Task: estimate the HSE06 result for TiMo6 intermetallic (Fmmm, no. 69) (remark: doubtful: it includes the strain energy of another functional's geometry).
Answer: formation energy -0.02 eV per atom

Q: What does r2SCAN give for a neutral gallium-site vacancy in Pt4Ni3Ga intermetallic (C2/m, no. 12) (32-atom cell)?
A: The density of states within about 0.4 eV of the Fermi level is 0.842 states/eV per atom, the spin polarisation near the Fermi level is -53.62 %, the net spin moment of the cell is 14.22 μB and the largest spin moment on one atom is 0.977 μB.

Q: What does r2SCAN give for Nb substituting for Ta in Ta3Mn (Pm-3n) (1 in 24)?
A: The lattice constant a is 5.067 Å, the mean distance from the doped site to its 14 nearest neighbours is 2.950 Å and the change in volume per atom is 0.012 %.

Task: estimate the PBEsol result for Ta2Mo (P-3m1).
Answer: volume 16.7 Å³ per atom

Q: What does LC-ωPBE give for Li2BaSrBi2 intermetallic (C2/m, no. 12)?
A: The bulk modulus is 34 GPa.

Task: estimate the PBEsol result for a neutral Se-on-S antisite in PbSn2S2Se (P21) (24-atom cell).
Answer: mean outward shift of the defect site's first shell of neighbours 0.047 Å and largest shift of a host atom 0.105 Å

Task: estimate the r²SCAN+D3(BJ)-ATM result for an iridium-for-silicon substitution in Ba3SiO5 (tribarium silicate) (I4/mcm, no. 140) (1 in 4).
Answer: net spin moment of the cell 1 μB and largest spin moment on one atom 0.410 μB

Task: estimate the r2SCAN result for a neutral tantalum-site vacancy in Ta2W9Mo intermetallic (I4/mmm, no. 139) (24-atom cell).
Answer: density of states within about 0.4 eV of the Fermi level 0.518 states/eV per atom

Q: What does PBEsol give for Ta2NbMo5 intermetallic (I4/mmm, no. 139)?
A: The density of states within about 0.4 eV of the Fermi level is 0.559 states/eV per atom.

Q: What does PET-OMAD-S (machine-learned potential) give for a neutral yttrium-site vacancy (next to 1 Ga and 7 Zn) in Y4Zn3Ga intermetallic (R-3m, no. 166) (32-atom cell, from the pure elements)?
A: The formation energy is 2.23 eV.

Q: What does HSE06 give for Bi2InSe4Cl (C2/m, no. 12) (remark: doubtful: the k-points may have missed a band edge, or a crossing of bands)?
A: The calculated widest gap near the Fermi level is 1.810 eV and the calculated gap between filled and empty levels is 1.810 eV.

Q: What does PBEsol give for a (001) surface slab of NbRh intermetallic (about 11 Å thick, with V for the outermost Nb)?
A: The calculated band gap is 0.00 eV.

Task: estimate the r²SCAN+SOC result for Ga2AlP2Sb(100) (Imm2, no. 44) (8.0 Å film).
Answer: electron affinity 4.05 eV

Task: estimate the optB88-vdW result for Y2Pd6PS7 (Cm, no. 8) (close pair) (remark: doubtful: it includes the strain energy of another functional's geometry).
Answer: interaction energy of the pair (negative for attraction) -0.015 eV

Q: What does DD-r²SCANH give for zinc-blende beryllium selenide (F-43m, no. 216)?
A: The calculated widest gap near the Fermi level is 4.089 eV and the calculated gap between filled and empty levels is 4.089 eV.
Experimentally, BeSe (F-43m) has a band gap of 4.0 eV.

Q: What does r²SCAN+SOC give for calcium copper antimonide (CaCuSb) (P63/mmc, no. 194)?
A: The density of states within about 0.2 eV of the Fermi level is 0.158 states/eV per atom.